We ran harmonic transition-state theory on RPBE//rev-vdW-DF2 on CH$_{3}$F_ads → CH$_{3}$_ads + F_ads on silicon-terminated Mo$_{3}$Si(110) (remark: a structure isn't fully relaxed; the reactant is unbound in this method, so this means little) and found that its log₁₀ of the forward rate constant k$_{f}$ (s⁻¹) at 200 °C is 4.8, its log₁₀ of the forward rate constant k$_{f}$ (s⁻¹) at 300 °C is 6.3 and its log₁₀ of the forward rate constant k$_{f}$ (s⁻¹) at 400 °C is 7.3.
We ran harmonic transition-state theory on rev-vdW-DF2 on the reaction Ta((CH3)3CN)(N(CH3)2)2* → Ta((CH3)3CN)(N(CH3)2)* + N(CH3)2* on Al-terminated Al3Ta(110) (remark: this method missed its lab check on barriers) and found that its log₁₀ of the forward rate constant k$_{f}$ (s⁻¹) at 200 °C is 6.2, its log₁₀ of the forward rate constant k$_{f}$ (s⁻¹) at 300 °C is 7.5, its log₁₀ of the forward rate constant k$_{f}$ (s⁻¹) at 400 °C is 8.3 and its log10(k$_{rev}$/s⁻¹) at 300 °C, per site at unit coverages is 3.8.
We ran harmonic transition-state theory on rev-vdW-DF2 on the dissociation of adsorbed RuO$_{3}$(OH) into adsorbed RuO$_{4}$ and H on Ru(0001) (remark: this method missed its lab check on barriers) and found that its log₁₀ of the forward rate constant k$_{f}$ (s⁻¹) at 200 °C is 5.0, its log₁₀ of the forward rate constant k$_{f}$ (s⁻¹) at 300 °C is 6.4, its log₁₀ of the forward rate constant k$_{f}$ (s⁻¹) at 400 °C is 7.4 and its log10(k$_{rev}$/s⁻¹) at 300 °C, per site at unit coverages is 5.1.
When H$_{2}$O(ad) + Cl(ad) → HCl(ad) + OH(ad) on IrSi(011) (Si termination, b < a < c) is calculated with harmonic transition-state theory on r2SCAN+rVV10//rev-vdW-DF2 (remark: the same calculation in rev-vdW-DF2 missed its lab check on barriers; only an estimate, as no saddle converged), the common logarithm of the rate constant of the forward reaction in s⁻¹ per site, at 200 °C and unit coverages is 7.1, the common logarithm of the rate constant of the forward reaction in s⁻¹ per site, at 300 °C and unit coverages is 8.1, the common logarithm of the rate constant of the forward reaction in s⁻¹ per site, at 400 °C and unit coverages is 8.9 and the log10(k$_{rev}$/s⁻¹) at 300 °C, per site at unit coverages is 11.9.
We ran harmonic transition-state theory on RPBE//rev-vdW-DF2 on the decomposition of surface-bound Al(N(CH$_{3}$)$_{2}$) to an adsorbed aluminum atom and adsorbed N(CH$_{3}$)$_{2}$ on the molybdenum (321) surface and found that its log₁₀ of the forward rate constant k$_{f}$ (s⁻¹) at 200 °C is 8.2, its log₁₀ of the forward rate constant k$_{f}$ (s⁻¹) at 300 °C is 9.1, its log₁₀ of the forward rate constant k$_{f}$ (s⁻¹) at 400 °C is 9.7 and its log10(k$_{rev}$/s⁻¹) at 300 °C, per site at unit coverages is 4.8.
When TiHBr$_{3}$_ads → TiBr$_{3}$_ads + H_ads on aluminum-terminated Al$_{3}$Ti(110) is calculated with harmonic transition-state theory on optB88-vdW//rev-vdW-DF2 (remark: the same calculation in rev-vdW-DF2 missed its lab check on barriers), the log₁₀ of the forward rate constant k$_{f}$ (s⁻¹) at 200 °C is 6.2, the log₁₀ of the forward rate constant k$_{f}$ (s⁻¹) at 300 °C is 7.6 and the log₁₀ of the forward rate constant k$_{f}$ (s⁻¹) at 400 °C is 8.5.
When the reaction CCH2OH* → CCHOH* + H* on Ir(111) is calculated with harmonic transition-state theory on r2SCAN+rVV10//rev-vdW-DF2 (remark: the same calculation in rev-vdW-DF2 missed its lab check on barriers), the log₁₀ of the forward rate constant k$_{f}$ (s⁻¹) at 200 °C is 8.8, the log₁₀ of the forward rate constant k$_{f}$ (s⁻¹) at 300 °C is 9.4, the log₁₀ of the forward rate constant k$_{f}$ (s⁻¹) at 400 °C is 9.8 and the log10(k$_{rev}$/s⁻¹) at 300 °C, per site at unit coverages is 5.7.
We ran harmonic transition-state theory on r2SCAN+rVV10//rev-vdW-DF2 on CHNH$_{2}$* dissociation to CNH$_{2}$* + H* on the HfN(100) surface exposing both Hf and N (remark: the same calculation in rev-vdW-DF2 missed its lab check on barriers; the program warned about an electronic state) and found that its log₁₀ of the forward rate constant k$_{f}$ (s⁻¹) at 200 °C is 0.2, its log₁₀ of the forward rate constant k$_{f}$ (s⁻¹) at 300 °C is 2.4, its log₁₀ of the forward rate constant k$_{f}$ (s⁻¹) at 400 °C is 4.0 and its log10(k$_{rev}$/s⁻¹) at 300 °C, per site at unit coverages is 4.3.
When CH$_{2}$C(CH)C(CH$_{2}$)CH$_{2}$_ads → CH$_{2}$C(C)C(CH$_{2}$)CH$_{2}$_ads + H_ads on aluminum-terminated RuAl(100) is calculated with harmonic transition-state theory on RPBE//rev-vdW-DF2, the log₁₀ of the forward rate constant k$_{f}$ (s⁻¹) at 200 °C is -2.7, the log₁₀ of the forward rate constant k$_{f}$ (s⁻¹) at 300 °C is 0.2, the log₁₀ of the forward rate constant k$_{f}$ (s⁻¹) at 400 °C is 2.2 and the log10(k$_{rev}$/s⁻¹) at 300 °C, per site at unit coverages is 5.9.
We ran harmonic transition-state theory on optB88-vdW//rev-vdW-DF2 on the decomposition of adsorbed SiBrCl$_{3}$ to adsorbed SiCl$_{3}$ and adsorbed Br on silicon-terminated TiSi(210) (indexed with b < c < a) (remark: the same calculation in rev-vdW-DF2 missed its lab check on barriers) and found that its log₁₀ of the forward rate constant k$_{f}$ (s⁻¹) at 200 °C is 9.4, its log₁₀ of the forward rate constant k$_{f}$ (s⁻¹) at 300 °C is 9.9, its log₁₀ of the forward rate constant k$_{f}$ (s⁻¹) at 400 °C is 10.3, its log10(k$_{rev}$/s⁻¹) at 300 °C, per site at unit coverages is -5.7 and its common logarithm of the reaction probability per molecule striking the surface from the gas at 300 °C is -0.5.
We ran harmonic transition-state theory on RPBE//rev-vdW-DF2 on CH$_{3}$CH$_{2}$CH$_{2}$CH$_{3}$(ads) → CH$_{3}$CH$_{2}$CH$_{2}$CH$_{2}$(ads) + H(ads) on hexagonal MoSi$_{2}$(10$\bar{1}$1) (Si termination) (remark: the reactant is unbound in this method, so this means little) and found that its log₁₀ of the forward rate constant k$_{f}$ (s⁻¹) at 200 °C is -5.0, its log₁₀ of the forward rate constant k$_{f}$ (s⁻¹) at 300 °C is -2.1 and its log₁₀ of the forward rate constant k$_{f}$ (s⁻¹) at 400 °C is 0.0.
We ran harmonic transition-state theory on RPBE//rev-vdW-DF2 on cleavage of chlorine from surface-bound AlCl₃, with AlCl₂ and Cl both staying adsorbed, on θ-CuAl₂(001) terminated by aluminum and found that its log₁₀ of the forward rate constant k$_{f}$ (s⁻¹) at 200 °C is 10.2, its log₁₀ of the forward rate constant k$_{f}$ (s⁻¹) at 300 °C is 10.7, its log₁₀ of the forward rate constant k$_{f}$ (s⁻¹) at 400 °C is 11.0, its log10(k$_{rev}$/s⁻¹) at 300 °C, per site at unit coverages is 10.2 and its common logarithm of the reaction probability per molecule striking the surface from the gas at 300 °C is 0.0.